Computed values

With MACE-MPA-0 (machine-learned potential), we obtain for Ta_Co^{×} in cubic TaNbCo4 [F-43m, no. 216] (24-atom cell, chemical potentials of the pure elements) a defect formation energy of 0.65 eV.